SrRh2 (Fd-3m) by r²SCAN+SOC => density of states within about 0.2 eV of the Fermi level 1.039 states/eV per atom
TaWMo2 (Cmm2, no. 35) by revPBE => density of states within about 0.2 eV of the Fermi level 0.443 states/eV per atom, mean Fermi velocity 7.055 10⁵ m/s
NbW2 (I4/mmm) by DFT-PBEsol => density of states within about 0.2 eV of the Fermi level 0.393 states/eV per atom, mean Fermi velocity 8.386 10⁵ m/s, Drude plasma energy (mean over directions) 7.144 eV, Drude plasma energy (in the basal plane) 7.341 eV, Drude plasma energy (along c) 6.732 eV, resistivity times mean free path, ρλ (mean over directions) 9.173 10⁻¹⁶ Ω m²
face-centered cubic Pt by DFT (LDA) => density of states within about 0.2 eV of the Fermi level 1.786 states/eV per atom, mean Fermi velocity 4.321 10⁵ m/s, Drude plasma energy (mean over directions) 8.892 eV, resistivity times mean free path, ρλ (mean over directions) 3.433 10⁻¹⁶ Ω m² [measured: plasma energy = 5.15 eV (fcc, optical)]
hcp Y (P63/mmc), +1.5% biaxial strain in the (11-20) plane, other dimensions held by DFT-r2SCAN => density of states within about 0.2 eV of the Fermi level 1.929 states/eV per atom, mean Fermi velocity 2.713 10⁵ m/s, energy relative to the unstrained cell 4.475 meV/atom, mean in-plane stress, positive in tension 1.385 GPa
ZrVB2 (P4/mmm) by DFT-PBE => density of states within about 0.2 eV of the Fermi level 0.390 states/eV per atom, mean Fermi velocity 6.095 10⁵ m/s
TiAgCuW (P4mm, no. 99) by DFT-r2SCAN => density of states within about 0.2 eV of the Fermi level 0.544 states/eV per atom, mean Fermi velocity 4.222 10⁵ m/s, spin polarisation near the Fermi level 4.09 %
B11 ZrAg (P4/nmm, no. 129), +3.6% uniaxial strain along [110], other dimensions held by DFT (LDA) => density of states within about 0.2 eV of the Fermi level 0.568 states/eV per atom, mean Fermi velocity 4.747 10⁵ m/s, energy relative to the unstrained cell 16.08 meV/atom, uniaxial stress, positive in tension 7.247 GPa
LaIr2Si2 (I4/mmm) by DFT-PBEsol => density of states within about 0.2 eV of the Fermi level 0.391 states/eV per atom, Drude plasma energy (mean over directions) 4.013 eV, Drude plasma energy (in the basal plane) 3.324 eV, Drude plasma energy (along c) 5.120 eV, resistivity times mean free path, ρλ (mean over directions) 16.73 10⁻¹⁶ Ω m², resistivity times mean free path, ρλ (in the basal plane) 22.37 10⁻¹⁶ Ω m²
ordered Ta0.5Nb0.5W (F-43m, no. 216), on the lattice of TaW2Mo by PBE+SOC => density of states within about 0.2 eV of the Fermi level 0.642 states/eV per atom, mean Fermi velocity 7.054 10⁵ m/s
PtAl2 (Fm-3m, no. 225), on the lattice of PtSn2 by DFT-PBEsol => density of states within about 0.2 eV of the Fermi level 0.466 states/eV per atom, mean Fermi velocity 9.111 10⁵ m/s
A7 Sb, +1% uniaxial strain along [1-100], other dimensions held by DFT-PBEsol (remark: doubtful) => density of states within about 0.2 eV of the Fermi level 0.076 states/eV per atom, Drude plasma energy (mean over directions) 2.479 eV, resistivity times mean free path, ρλ (mean over directions) 74.88 10⁻¹⁶ Ω m²